Relaxed structures from a DFT study of these cases:
- the reaction Ga(Me2amd)2* + F* + H(Me2amd)(g) → Ga(Me2amd)3* + HF(g) (Me2amd = N,N'-dimethylacetamidinate) at a top Ga atom (originally bonded to 6 F) on GaF3(01-12) at its sixfold site
- the reaction Ga(Me2amd)3* → Ga vacancy + Ga(Me2amd)3(g) (Me2amd = N,N'-dimethylacetamidinate) at a top Ga atom (originally bonded to 6 F) on GaF3(01-12) at its sixfold site
- the reaction Ga* + 3 F* → Ga vacancy + GaF3(g) at a top Ga atom (originally bonded to 6 F) on GaF3(01-12) at its sixfold site
- the reaction Ga* + 3 F* + 3 H(Me2amd)(g) → Ga vacancy + Ga(Me2amd)3(g) + 3 HF(g) (Me2amd = N,N'-dimethylacetamidinate) at a top Ga atom (originally bonded to 6 F) on GaF3(01-12) at its sixfold site
- the vacancy left by removing a top Ga atom (originally bonded to 6 F) and 3 F on GaF3(01-12) at its sixfold site
- the etch reaction GaF3(s) + 3 H(Me2amd)(g) → Ga(Me2amd)3(g) + 3 HF(g) (Me2amd = N,N'-dimethylacetamidinate) of bulk GaF3 (R-3c)
- a top Ga atom (originally bonded to 6 F) carrying 2 Me2amd (the surface has 2 F fewer; Me2amd = N,N'-dimethylacetamidinate) on GaF3(01-12) at its sixfold site
- a top Ga atom (originally bonded to 6 F) carrying 3 Me2amd (the surface has 3 F fewer; Me2amd = N,N'-dimethylacetamidinate) on GaF3(01-12) at its sixfold site

They can include metastable forms and reference structures, such as a clean host or a free molecule. Learned potentials proposed many of the starting structures, and made any amorphous part.

A slab (C12F141Ga48H27N6), relaxed in r2SCAN+rVV10 with the first 56 atoms held:
234
Lattice="14.2072 0 0 0.9766 14.1736 0 0 0 30" pbc="T T F"
F 6.819 0.623 6
F 13.922 0.623 6
F 3.511 4.167 6.001
F 10.614 4.166 6
F 7.306 7.71 6
F 14.411 7.71 6
F 3.999 11.253 6
F 11.103 11.253 6
F 2.131 0.551 7.268
F 9.235 0.551 7.268
F 4.355 1.89 7.332
F 11.459 1.89 7.331
F 5.927 4.095 7.269
F 13.031 4.095 7.268
F 1.047 5.433 7.332
F 8.151 5.433 7.331
F 2.62 7.638 7.269
F 9.723 7.638 7.268
F 4.843 8.977 7.332
F 11.947 8.977 7.331
F 6.415 11.182 7.269
F 13.519 11.181 7.269
F 1.536 12.52 7.332
F 8.639 12.52 7.331
Ga 0.254 0.226 7.605
Ga 7.357 0.226 7.605
Ga 4.05 3.77 7.606
Ga 11.153 3.77 7.605
Ga 0.742 7.313 7.606
Ga 7.846 7.313 7.605
Ga 4.538 10.857 7.606
Ga 11.642 10.857 7.605
Ga 3.792 0.278 8.02
Ga 10.896 0.278 8.02
Ga 0.484 3.821 8.02
Ga 7.588 3.821 8.02
Ga 4.28 7.365 8.02
Ga 11.384 7.365 8.02
Ga 0.973 10.908 8.02
Ga 8.076 10.908 8.02
F 7.137 2.047 8.249
F 14.241 2.047 8.249
F 2.252 3.317 8.225
F 9.355 3.317 8.225
F 3.829 5.591 8.25
F 10.933 5.591 8.249
F 6.048 6.86 8.226
F 13.151 6.86 8.225
F 7.626 9.134 8.249
F 14.729 9.134 8.25
F 2.74 10.403 8.226
F 9.844 10.403 8.225
F 4.318 12.678 8.249
F 11.421 12.678 8.249
F 6.536 13.947 8.225
F 13.639 13.947 8.225
F 8.874 14.067 9.447
F 4.555 3.416 9.456
F 11.679 3.449 9.466
F 8.384 6.997 9.466
F 1.188 7.058 9.549
F 12.18 10.538 9.456
F 4.996 10.569 9.539
F 1.753 14.081 9.456
F 3.356 0.862 9.68
F 10.509 0.904 9.699
F 7.222 4.417 9.708
F 14.321 4.438 9.712
F 3.922 7.946 9.714
F 11.048 8.008 9.701
F 7.695 11.512 9.704
F 14.843 11.52 9.718
F 5.762 0.873 10.829
F 12.865 0.934 10.82
F 4.814 5.71 10.804
F 6.289 7.985 10.788
F 10.05 11.541 10.807
F 12.403 12.902 10.839
F 8.127 2.237 10.872
F 1.002 2.282 10.863
F 2.463 4.447 10.917
F 9.559 4.412 10.885
F 11.907 5.802 10.852
F 8.635 9.327 10.923
F 5.254 12.807 10.879
F 13.392 8.019 11.048
F 1.487 9.355 10.976
F 2.972 11.56 11.042
Ga 0.455 0.501 11.186
Ga 7.578 0.462 11.179
Ga 4.265 3.993 11.22
Ga 11.377 4.03 11.205
Ga 8.037 7.552 11.232
Ga 11.845 11.122 11.188
Ga 4.002 0.421 11.381
Ga 0.997 7.583 11.411
Ga 4.759 11.049 11.409
Ga 11.135 0.493 11.455
Ga 7.812 4.01 11.477
Ga 0.715 4.056 11.483
Ga 4.547 7.511 11.47
Ga 11.604 7.588 11.455
Ga 1.195 11.141 11.498
Ga 8.317 11.111 11.455
F 3.663 2.253 11.711
F 2.187 0.075 11.827
F 9.332 0.06 11.813
F 10.847 2.318 11.842
F 6.019 3.561 11.798
F 7.53 5.82 11.836
F 2.733 7.049 11.794
F 9.8 7.134 11.79
F 11.299 9.424 11.835
F 13.576 10.738 11.832
F 8.017 12.949 11.813
F 15.075 12.992 11.823
F 13.116 3.624 11.85
F 14.598 5.846 11.915
F 4.203 9.338 11.866
F 6.553 10.647 11.852
F 14.289 1.216 12.942
F 11.441 11.813 12.937
F 7.244 1.079 12.966
F 10.971 4.662 12.978
F 7.672 8.114 13.047
F 3.976 4.442 13.105
F 5.109 7.077 13.074
F 5.545 14.005 13.057
F 11.72 0.164 13.207
F 12.072 7.198 13.201
F 8.867 10.907 13.219
F 8.216 3.609 13.294
F 1.287 3.721 13.271
F 0.913 8.141 13.265
F 1.68 10.872 13.257
F 4.617 11.48 13.312
F 5.044 2.108 13.708
F 9.656 1.101 14.349
F 2.568 1.213 14.325
F 8.492 5.871 14.413
F 10.014 8.05 14.383
F 12.409 9.592 14.434
F 13.808 11.841 14.358
F 2.044 13.226 14.429
F 12.012 2.5 14.469
F 13.382 4.633 14.463
F 9.222 13.122 14.539
Ga 7.877 0.731 14.626
Ga 0.722 0.824 14.589
F 1.578 6.055 14.602
Ga 12.045 11.402 14.602
Ga 4.391 0.641 14.729
Ga 4.419 3.544 14.656
Ga 11.579 4.288 14.65
F 6.758 11.78 14.733
H 6.059 6.231 14.751
Ga 8.247 7.754 14.751
F 6.096 4.158 14.9
Ga 11.432 0.727 15.05
Ga 11.805 7.814 15
Ga 0.979 4.351 15.068
Ga 8.596 11.375 15.091
Ga 1.35 11.461 15.052
Ga 8.098 4.159 15.151
F 13.575 7.328 15.187
Ga 1.205 7.843 15.204
F 6.168 0.269 15.288
H 5.036 7.428 15.308
F 3.03 8.269 15.281
F 8.154 9.593 15.257
Ga 4.982 11.354 15.264
F 13.288 0.385 15.356
F 0.676 2.438 15.448
F 9.954 3.765 15.362
F 11.356 5.929 15.445
F 5.177 9.52 15.423
F 0.769 9.692 15.437
F 10.461 10.912 15.358
F 3.131 11.073 15.351
F 11.897 13.072 15.413
F 4.632 13.322 15.421
F 2.924 4.112 15.494
F 7.738 2.284 15.572
C 5.827 6.763 15.661
F 4.349 2.083 15.975
N 7.021 7.439 16.117
H 5.477 6.056 16.409
F 11.341 8.351 16.616
F 11.022 1.274 16.661
F 0.997 12.109 16.658
F 0.563 4.645 16.751
F 7.831 4.691 16.8
F 8.508 11.824 16.799
Ga 4.117 8.551 16.901
H 6.669 12.969 16.919
N 1.109 7.502 17.156
C 7.002 8.126 17.257
H 9.155 8.283 17.255
H 13.556 8.624 17.278
N 5.131 11.598 17.251
H 13.31 6.915 17.617
N 3.292 6.953 17.739
C 5.971 12.712 17.7
C 13.997 7.751 17.75
N 3.446 10.099 17.842
C 1.971 6.843 17.916
N 5.851 8.365 17.855
C 8.295 8.553 17.865
H 1.44 9.57 17.898
H 8.309 9.633 18.027
H 5.376 13.593 17.955
C 4.199 11.176 18.091
H 3.95 4.989 18.2
H 5.172 6.25 18.345
C 4.126 6.025 18.507
C 2.18 9.989 18.567
H 6.58 12.429 18.562
H 14.089 7.973 18.815
H 8.42 8.059 18.831
H 1.809 10.965 18.863
H 1.94 5.013 19.007
H 14.606 5.836 18.989
C 1.467 5.991 19.05
C 5.87 8.829 19.236
H 3.35 12.797 19.214
H 6.266 9.845 19.328
H 2.258 9.34 19.45
C 3.979 11.919 19.384
H 3.94 6.097 19.582
H 4.854 8.823 19.628
H 4.924 12.272 19.788
H 6.474 8.168 19.862
H 1.72 6.441 20.015
H 3.496 11.292 20.127

A slab (C12F141Ga48H27N6), relaxed in r2SCAN+rVV10 with the first 56 atoms held:
234
Lattice="14.2072 0 0 0.9766 14.1736 0 0 0 30" pbc="T T F"
F 6.819 0.623 6
F 13.922 0.623 6
F 3.511 4.167 6.001
F 10.614 4.166 6
F 7.306 7.71 6
F 14.411 7.71 6
F 3.999 11.253 6
F 11.103 11.253 6
F 2.131 0.551 7.268
F 9.235 0.551 7.268
F 4.355 1.89 7.332
F 11.459 1.89 7.331
F 5.927 4.095 7.269
F 13.031 4.095 7.268
F 1.047 5.433 7.332
F 8.151 5.433 7.331
F 2.62 7.638 7.269
F 9.723 7.638 7.268
F 4.843 8.977 7.332
F 11.947 8.977 7.331
F 6.415 11.182 7.269
F 13.519 11.181 7.269
F 1.536 12.52 7.332
F 8.639 12.52 7.331
Ga 0.254 0.226 7.605
Ga 7.357 0.226 7.605
Ga 4.05 3.77 7.606
Ga 11.153 3.77 7.605
Ga 0.742 7.313 7.606
Ga 7.846 7.313 7.605
Ga 4.538 10.857 7.606
Ga 11.642 10.857 7.605
Ga 3.792 0.278 8.02
Ga 10.896 0.278 8.02
Ga 0.484 3.821 8.02
Ga 7.588 3.821 8.02
Ga 4.28 7.365 8.02
Ga 11.384 7.365 8.02
Ga 0.973 10.908 8.02
Ga 8.076 10.908 8.02
F 7.137 2.047 8.249
F 14.241 2.047 8.249
F 2.252 3.317 8.225
F 9.355 3.317 8.225
F 3.829 5.591 8.25
F 10.933 5.591 8.249
F 6.048 6.86 8.226
F 13.151 6.86 8.225
F 7.626 9.134 8.249
F 14.729 9.134 8.25
F 2.74 10.403 8.226
F 9.844 10.403 8.225
F 4.318 12.678 8.249
F 11.421 12.678 8.249
F 6.536 13.947 8.225
F 13.639 13.947 8.225
F 8.874 14.067 9.447
F 4.555 3.415 9.456
F 11.68 3.449 9.466
F 8.384 6.997 9.466
F 1.188 7.057 9.548
F 12.18 10.538 9.455
F 4.996 10.569 9.539
F 1.753 14.082 9.456
F 3.356 0.862 9.68
F 10.509 0.904 9.699
F 7.223 4.417 9.708
F 14.321 4.437 9.713
F 3.922 7.946 9.713
F 11.047 8.008 9.701
F 7.695 11.512 9.704
F 14.842 11.52 9.718
F 5.763 0.873 10.83
F 12.865 0.934 10.82
F 4.814 5.71 10.803
F 6.289 7.985 10.788
F 10.05 11.54 10.807
F 12.403 12.901 10.839
F 8.127 2.237 10.872
F 1.002 2.282 10.863
F 2.464 4.447 10.917
F 9.559 4.411 10.885
F 11.907 5.802 10.852
F 8.635 9.326 10.924
F 5.254 12.807 10.879
F 13.392 8.019 11.047
F 1.487 9.355 10.975
F 2.973 11.56 11.04
Ga 0.456 0.502 11.185
Ga 7.578 0.461 11.18
Ga 4.266 3.993 11.22
Ga 11.378 4.029 11.206
Ga 8.036 7.552 11.232
Ga 11.845 11.122 11.188
Ga 4.003 0.421 11.381
Ga 0.997 7.583 11.41
Ga 4.758 11.049 11.41
Ga 11.136 0.493 11.454
Ga 7.813 4.009 11.477
Ga 0.716 4.057 11.484
Ga 4.546 7.512 11.469
Ga 11.604 7.588 11.455
Ga 1.195 11.141 11.497
Ga 8.316 11.111 11.455
F 3.664 2.253 11.711
F 2.187 0.075 11.828
F 9.332 0.059 11.813
F 10.848 2.318 11.842
F 6.019 3.56 11.798
F 7.53 5.819 11.836
F 2.733 7.05 11.794
F 9.8 7.134 11.79
F 11.3 9.424 11.835
F 13.576 10.737 11.831
F 8.017 12.949 11.813
F 15.075 12.992 11.822
F 13.117 3.624 11.852
F 14.598 5.847 11.915
F 4.202 9.338 11.866
F 6.552 10.647 11.852
F 0.082 1.217 12.942
F 11.44 11.813 12.936
F 7.245 1.078 12.966
F 10.973 4.662 12.978
F 7.672 8.113 13.047
F 3.978 4.441 13.104
F 5.109 7.077 13.073
F 5.544 14.003 13.058
F 11.72 0.163 13.207
F 12.073 7.198 13.201
F 8.865 10.905 13.22
F 8.218 3.608 13.294
F 1.287 3.723 13.272
F 0.911 8.14 13.265
F 1.684 10.871 13.254
F 4.616 11.479 13.313
F 5.045 2.106 13.708
F 2.569 1.213 14.327
F 13.808 11.841 14.347
F 9.657 1.098 14.351
F 8.493 5.87 14.413
F 10.014 8.05 14.381
F 12.41 9.591 14.434
F 2.046 13.226 14.424
F 12.012 2.499 14.467
F 13.383 4.632 14.474
F 9.223 13.121 14.538
Ga 7.877 0.729 14.627
Ga 0.723 0.824 14.588
F 1.578 6.056 14.605
Ga 12.047 11.401 14.6
Ga 4.393 0.64 14.73
Ga 4.421 3.543 14.655
Ga 11.579 4.287 14.651
H 6.057 6.23 14.747
F 6.757 11.778 14.736
Ga 8.247 7.753 14.751
F 6.098 4.157 14.898
Ga 11.434 0.726 15.049
Ga 11.804 7.814 14.999
Ga 1.349 11.464 15.046
Ga 0.982 4.351 15.072
Ga 8.597 11.374 15.092
Ga 8.099 4.158 15.151
F 13.574 7.328 15.19
Ga 1.204 7.845 15.203
F 6.169 0.267 15.289
H 5.035 7.428 15.304
F 3.029 8.271 15.279
F 8.156 9.592 15.261
Ga 4.981 11.353 15.266
F 13.29 0.384 15.355
F 0.675 2.438 15.447
F 9.955 3.764 15.364
F 11.354 5.929 15.444
F 5.176 9.519 15.421
F 0.768 9.695 15.432
F 10.463 10.911 15.356
F 3.129 11.077 15.355
F 11.901 13.071 15.413
F 4.635 13.322 15.426
F 2.927 4.112 15.492
F 7.739 2.282 15.572
C 5.824 6.762 15.657
F 4.351 2.083 15.974
N 7.019 7.437 16.115
H 5.472 6.056 16.404
F 11.339 8.351 16.615
F 11.026 1.273 16.661
F 0.987 12.113 16.651
F 0.577 4.644 16.759
F 7.831 4.69 16.799
F 8.512 11.824 16.799
Ga 4.114 8.548 16.9
H 6.669 12.963 16.925
N 1.108 7.513 17.158
C 7 8.121 17.256
H 9.153 8.279 17.255
H 13.56 8.642 17.272
N 5.131 11.592 17.254
H 13.308 6.937 17.626
N 3.289 6.951 17.737
C 5.976 12.701 17.708
C 13.999 7.772 17.751
H 1.415 9.645 17.85
N 3.443 10.095 17.841
C 1.967 6.854 17.92
N 5.848 8.361 17.853
C 8.292 8.545 17.866
H 8.307 9.624 18.035
H 5.383 13.581 17.973
C 4.2 11.169 18.095
H 3.928 4.986 18.214
H 5.167 6.233 18.331
C 4.119 6.023 18.507
C 2.165 9.996 18.546
H 6.589 12.41 18.564
H 8.417 8.045 18.83
H 14.092 8.003 18.814
H 1.829 10.968 18.892
H 1.939 5.04 19.041
H 14.6 5.855 18.997
C 1.46 6.016 19.063
C 5.868 8.818 19.237
H 3.391 12.803 19.233
H 6.269 9.832 19.333
H 2.209 9.298 19.393
C 3.992 11.904 19.395
H 3.947 6.11 19.584
H 4.85 8.817 19.626
H 4.946 12.225 19.805
H 6.466 8.151 19.861
H 1.703 6.483 20.023
H 3.49 11.282 20.129

A slab (C12F141Ga48H27N6), relaxed in r2SCAN+rVV10 with the first 56 atoms held:
234
Lattice="14.2072 0 0 0.9766 14.1736 0 0 0 30" pbc="T T F"
F 6.819 0.623 6
F 13.922 0.623 6
F 3.511 4.167 6.001
F 10.614 4.166 6
F 7.306 7.71 6
F 14.411 7.71 6
F 3.999 11.253 6
F 11.103 11.253 6
F 2.131 0.551 7.268
F 9.235 0.551 7.268
F 4.355 1.89 7.332
F 11.459 1.89 7.331
F 5.927 4.095 7.269
F 13.031 4.095 7.268
F 1.047 5.433 7.332
F 8.151 5.433 7.331
F 2.62 7.638 7.269
F 9.723 7.638 7.268
F 4.843 8.977 7.332
F 11.947 8.977 7.331
F 6.415 11.182 7.269
F 13.519 11.181 7.269
F 1.536 12.52 7.332
F 8.639 12.52 7.331
Ga 0.254 0.226 7.605
Ga 7.357 0.226 7.605
Ga 4.05 3.77 7.606
Ga 11.153 3.77 7.605
Ga 0.742 7.313 7.606
Ga 7.846 7.313 7.605
Ga 4.538 10.857 7.606
Ga 11.642 10.857 7.605
Ga 3.792 0.278 8.02
Ga 10.896 0.278 8.02
Ga 0.484 3.821 8.02
Ga 7.588 3.821 8.02
Ga 4.28 7.365 8.02
Ga 11.384 7.365 8.02
Ga 0.973 10.908 8.02
Ga 8.076 10.908 8.02
F 7.137 2.047 8.249
F 14.241 2.047 8.249
F 2.252 3.317 8.225
F 9.355 3.317 8.225
F 3.829 5.591 8.25
F 10.933 5.591 8.249
F 6.048 6.86 8.226
F 13.151 6.86 8.225
F 7.626 9.134 8.249
F 14.729 9.134 8.25
F 2.74 10.403 8.226
F 9.844 10.403 8.225
F 4.318 12.678 8.249
F 11.421 12.678 8.249
F 6.536 13.947 8.225
F 13.639 13.947 8.225
F 11.702 3.443 9.449
F 8.865 14.049 9.444
F 4.546 3.422 9.473
F 8.391 6.998 9.476
F 1.191 7.056 9.548
F 12.17 10.54 9.459
F 4.998 10.586 9.543
F 1.745 14.081 9.459
F 3.389 0.853 9.708
F 10.491 0.903 9.695
F 14.333 4.438 9.713
F 7.166 4.502 9.653
F 3.95 7.933 9.722
F 11.055 8.002 9.706
F 7.692 11.507 9.706
F 14.832 11.508 9.717
F 8.113 2.226 10.733
F 9.586 4.439 10.749
F 5.75 0.866 10.817
F 12.841 0.919 10.819
F 4.854 5.704 10.82
F 6.313 7.957 10.824
F 10.038 11.539 10.812
F 0.994 2.265 10.862
F 2.483 4.424 10.942
F 11.922 5.809 10.857
F 12.37 12.91 10.856
F 1.485 9.34 10.982
F 8.636 9.317 10.952
F 2.961 11.549 11.036
F 5.261 12.823 10.979
F 13.405 8.02 11.07
Ga 0.44 0.492 11.194
Ga 7.55 0.471 11.169
Ga 11.38 4.039 11.181
Ga 11.833 11.122 11.192
Ga 4.289 3.995 11.256
Ga 7.831 4 11.315
Ga 8.06 7.539 11.251
Ga 1.014 7.565 11.417
Ga 4.749 11.044 11.414
Ga 3.998 0.443 11.452
Ga 11.109 0.506 11.454
Ga 0.718 4.042 11.48
Ga 4.56 7.497 11.492
Ga 11.621 7.592 11.463
Ga 1.187 11.129 11.497
Ga 8.304 11.115 11.459
F 2.175 0.083 11.835
F 9.296 0.108 11.829
F 3.736 2.278 11.824
F 10.832 2.338 11.817
F 6.07 3.52 11.754
F 13.101 3.621 11.833
F 2.752 7.02 11.784
F 9.818 7.128 11.808
F 11.296 9.42 11.842
F 6.549 10.627 11.845
F 13.56 10.737 11.829
F 8.011 12.959 11.824
F 15.061 12.977 11.814
F 7.603 5.775 11.862
F 14.604 5.836 11.906
F 4.202 9.321 11.855
F 7.194 1.175 12.944
F 14.212 1.169 12.941
F 11.422 11.804 12.943
F 8.571 3.474 12.979
F 10.949 4.668 12.975
F 4.046 4.565 13.126
F 5.124 7.088 13.108
F 7.693 8.059 13.096
F 4.587 0.061 13.169
F 11.608 0.196 13.236
F 1.243 3.674 13.237
F 12.065 7.189 13.218
F 8.849 10.891 13.22
F 0.956 8.087 13.279
F 1.631 10.839 13.255
F 4.6 11.451 13.284
F 4.948 2.283 14.198
F 6.438 4.397 14.189
F 2.427 1.171 14.315
F 13.378 4.623 14.417
F 10.032 8.066 14.421
F 13.769 11.813 14.401
F 1.938 13.172 14.446
F 9.159 13.154 14.443
F 9.532 1.142 14.461
F 11.903 2.509 14.508
F 12.394 9.582 14.451
Ga 0.632 0.78 14.604
Ga 7.744 0.753 14.622
Ga 11.592 4.307 14.642
F 8.574 5.87 14.556
F 1.631 5.985 14.629
Ga 12.009 11.393 14.614
Ga 8.178 4.085 14.654
F 6.733 11.785 14.716
Ga 4.573 3.962 14.784
Ga 8.273 7.835 14.812
Ga 4.208 0.703 14.94
H 6.137 6.183 14.916
Ga 11.844 7.81 15.018
Ga 11.346 0.715 15.091
Ga 0.984 4.265 15.063
Ga 1.325 11.403 15.07
Ga 8.564 11.437 15.072
F 13.602 7.291 15.183
H 5.213 7.553 15.238
Ga 1.25 7.774 15.219
Ga 4.946 11.351 15.25
F 2.81 3.799 15.345
F 3.079 8.2 15.309
F 8.13 9.648 15.291
F 10.42 10.906 15.349
F 3.1 10.974 15.315
F 4.523 13.203 15.265
F 6.143 0.323 15.368
F 13.185 0.336 15.362
F 0.485 2.404 15.428
F 7.634 2.482 15.445
F 9.872 3.84 15.385
F 5.194 9.527 15.432
F 0.772 9.619 15.437
F 11.817 13.067 15.421
F 11.364 5.916 15.472
C 5.882 6.847 15.727
N 7.11 7.447 16.217
F 5.18 4.187 16.408
F 3.951 1.419 16.526
H 5.4 6.269 16.505
F 11.371 8.32 16.641
F 10.956 1.282 16.701
F 0.501 4.629 16.718
F 0.969 12.028 16.685
F 8.516 11.929 16.769
Ga 4.138 8.573 16.928
H 6.61 12.978 16.886
N 1.161 7.432 17.167
N 5.076 11.611 17.237
C 7.06 8.203 17.324
H 9.213 8.369 17.337
H 13.581 8.504 17.306
H 13.376 6.778 17.596
C 5.902 12.745 17.665
N 3.359 6.973 17.8
C 14.039 7.629 17.757
N 3.415 10.102 17.849
C 2.04 6.802 17.937
N 5.902 8.471 17.884
C 8.345 8.662 17.927
H 1.419 9.529 17.896
H 5.305 13.634 17.874
H 8.35 9.749 18.034
C 4.138 11.206 18.075
H 4.088 5.068 18.39
H 5.251 6.376 18.474
H 6.5 12.488 18.543
C 4.21 6.123 18.639
C 2.149 9.961 18.568
H 14.117 7.826 18.827
H 8.465 8.224 18.921
H 1.757 10.928 18.866
H 2.069 4.948 18.979
H 0.492 5.705 18.954
C 1.551 5.904 19.041
H 3.295 12.879 19.116
C 5.908 8.994 19.247
H 6.301 10.014 19.293
C 3.891 11.989 19.337
H 2.241 9.31 19.448
H 4.889 9.002 19.629
H 4.002 6.267 19.703
H 4.832 12.334 19.758
H 6.509 8.362 19.905
H 1.77 6.335 20.023
H 3.371 11.4 20.085

A slab (C12F141Ga48H27N6), relaxed in r2SCAN+rVV10 with the first 56 atoms held:
234
Lattice="14.2072 0 0 0.9766 14.1736 0 0 0 30" pbc="T T F"
F 6.819 0.623 6
F 13.922 0.623 6
F 3.511 4.167 6.001
F 10.614 4.166 6
F 7.306 7.71 6
F 14.411 7.71 6
F 3.999 11.253 6
F 11.103 11.253 6
F 2.131 0.551 7.268
F 9.235 0.551 7.268
F 4.355 1.89 7.332
F 11.459 1.89 7.331
F 5.927 4.095 7.269
F 13.031 4.095 7.268
F 1.047 5.433 7.332
F 8.151 5.433 7.331
F 2.62 7.638 7.269
F 9.723 7.638 7.268
F 4.843 8.977 7.332
F 11.947 8.977 7.331
F 6.415 11.182 7.269
F 13.519 11.181 7.269
F 1.536 12.52 7.332
F 8.639 12.52 7.331
Ga 0.254 0.226 7.605
Ga 7.357 0.226 7.605
Ga 4.05 3.77 7.606
Ga 11.153 3.77 7.605
Ga 0.742 7.313 7.606
Ga 7.846 7.313 7.605
Ga 4.538 10.857 7.606
Ga 11.642 10.857 7.605
Ga 3.792 0.278 8.02
Ga 10.896 0.278 8.02
Ga 0.484 3.821 8.02
Ga 7.588 3.821 8.02
Ga 4.28 7.365 8.02
Ga 11.384 7.365 8.02
Ga 0.973 10.908 8.02
Ga 8.076 10.908 8.02
F 7.137 2.047 8.249
F 14.241 2.047 8.249
F 2.252 3.317 8.225
F 9.355 3.317 8.225
F 3.829 5.591 8.25
F 10.933 5.591 8.249
F 6.048 6.86 8.226
F 13.151 6.86 8.225
F 7.626 9.134 8.249
F 14.729 9.134 8.25
F 2.74 10.403 8.226
F 9.844 10.403 8.225
F 4.318 12.678 8.249
F 11.421 12.678 8.249
F 6.536 13.947 8.225
F 13.639 13.947 8.225
F 4.548 3.428 9.467
F 11.669 3.455 9.471
F 1.235 7.014 9.485
F 8.363 7.021 9.501
F 5.053 10.527 9.465
F 12.17 10.541 9.466
F 1.755 14.076 9.458
F 8.872 14.075 9.454
F 3.373 0.873 9.685
F 10.526 0.892 9.709
F 7.224 4.416 9.711
F 14.312 4.434 9.703
F 3.945 7.932 9.731
F 11.034 7.971 9.717
F 7.705 11.501 9.711
F 14.806 11.526 9.705
F 5.77 0.879 10.849
F 1.006 2.261 10.848
F 4.795 5.725 10.849
F 10.06 11.534 10.833
F 5.277 12.837 10.815
F 12.877 0.919 10.853
F 8.133 2.242 10.886
F 2.461 4.446 10.909
F 9.554 4.42 10.895
F 11.907 5.801 10.895
F 6.291 7.997 10.862
F 13.369 7.994 10.949
F 1.488 9.352 10.885
F 2.953 11.536 10.877
F 12.413 12.895 10.866
F 8.62 9.325 10.957
Ga 0.471 0.485 11.196
Ga 7.587 0.466 11.194
Ga 4.261 3.993 11.241
Ga 11.367 4.025 11.218
Ga 4.752 11.059 11.234
Ga 11.856 11.116 11.211
Ga 0.979 7.568 11.267
Ga 8.043 7.557 11.301
Ga 4.016 0.431 11.4
Ga 11.142 0.488 11.476
Ga 0.711 4.036 11.463
Ga 7.806 4.017 11.487
Ga 4.551 7.518 11.524
Ga 11.608 7.581 11.496
Ga 1.205 11.127 11.471
Ga 8.317 11.111 11.476
F 2.207 0.057 11.83
F 9.338 0.061 11.829
F 3.671 2.25 11.751
F 6.014 3.554 11.796
F 13.113 3.602 11.827
F 14.599 5.847 11.835
F 2.702 7.124 11.823
F 4.214 9.38 11.843
F 11.318 9.414 11.847
F 6.515 10.688 11.836
F 13.599 10.716 11.834
F 8.021 12.948 11.812
F 0.896 12.968 11.826
F 10.843 2.314 11.852
F 7.522 5.828 11.852
F 9.812 7.146 11.856
F 7.238 1.077 12.977
F 0.134 1.173 12.97
F 10.965 4.666 12.99
F 4.422 11.689 13.025
F 11.49 11.792 12.974
F 3.977 4.437 13.112
F 5.083 7.102 13.147
F 7.705 8.123 13.145
F 0.717 8.225 13.062
F 5.52 14.057 13.116
F 11.715 0.179 13.236
F 1.289 3.645 13.216
F 1.742 10.849 13.225
F 8.911 10.86 13.213
F 8.179 3.65 13.305
F 12.119 7.245 13.274
F 5.067 2.144 13.805
F 13.366 4.609 14.347
F 1.448 6.005 14.312
F 6.819 11.917 14.329
F 9.652 1.141 14.414
F 13.846 11.76 14.446
F 2.06 13.176 14.433
F 2.597 1.071 14.517
F 12.01 2.498 14.509
F 8.401 5.911 14.48
F 12.377 9.579 14.46
F 9.264 13.146 14.468
Ga 7.875 0.738 14.644
Ga 0.72 0.775 14.64
F 10.001 7.959 14.633
Ga 4.45 3.614 14.708
Ga 11.575 4.289 14.664
Ga 5.047 11.393 14.727
Ga 12.053 11.391 14.664
Ga 4.441 0.635 14.846
Ga 1.208 7.837 14.803
Ga 8.137 7.798 14.913
Ga 0.955 4.337 14.984
F 6.037 4.421 14.978
Ga 8.548 11.425 15.05
Ga 11.431 0.733 15.089
Ga 11.865 7.805 15.108
F 5.555 9.781 15.141
Ga 1.449 11.396 15.072
Ga 8.045 4.211 15.174
H 5.347 7.111 15.179
F 9.931 3.82 15.348
F 3.299 11.077 15.338
F 6.202 0.261 15.364
F 13.295 0.356 15.393
F 0.67 2.436 15.423
F 2.877 4.115 15.447
F 13.727 7.38 15.394
F 0.882 9.62 15.37
F 8.205 9.637 15.361
F 10.431 10.996 15.42
F 11.93 13.082 15.435
F 7.638 2.339 15.499
F 11.474 5.916 15.516
F 2.81 7.884 15.479
F 4.885 13.148 15.532
F 4.37 2.122 16.043
C 5.617 7.127 16.232
N 7.037 7.412 16.392
F 0.511 4.772 16.623
F 11.045 1.284 16.702
H 5.383 6.156 16.682
H 5.002 7.907 16.683
F 11.666 8.394 16.746
F 1.147 12.02 16.684
F 8.169 12.035 16.653
F 7.881 4.585 16.881
H 9.435 8.177 16.971
H 4.019 9.799 17.173
H 9.575 6.47 17.428
C 7.599 7.259 17.595
H 1.272 6.492 17.747
C 9.082 7.416 17.664
H 5.186 10.876 17.949
H 2.67 3.435 18.051
H 2.03 8.057 18.082
C 4.334 10.204 18.132
C 1.9 7.04 18.452
H 3.504 10.803 18.522
N 3.208 6.443 18.591
H 9.423 7.736 18.645
N 6.903 6.948 18.667
H 1.452 4.441 18.809
C 2.467 4.072 18.917
H 4.87 2.986 18.99
C 3.456 5.187 18.965
N 4.686 9.109 18.998
H 6.388 3.873 19.086
Ga 4.99 7.086 19.117
N 4.707 5.061 19.381
H 1.366 7.1 19.409
C 5.386 3.795 19.516
H 8.436 5.839 19.619
H 2.55 3.451 19.809
C 7.637 6.539 19.864
C 4.763 9.201 20.31
H 8.055 7.392 20.408
H 6.946 6.028 20.535
H 5.494 3.5 20.566
H 5.315 11.217 20.695
N 5.001 8.01 20.867
H 3.6 10.894 20.865
C 4.593 10.482 21.057
H 4.722 10.354 22.128
C 5.169 7.783 22.278
H 5.279 6.712 22.447
H 6.063 8.274 22.683
H 4.305 8.116 22.864
